TPSS predicts that beta-InGaO₃ has a mean electron effective mass of 0.18 m_e.

PBE+D3(BJ) gives Pt3Se4Te2 in P3m1 a density of states within about 0.2 eV of the Fermi level of 0.336 states/eV per atom.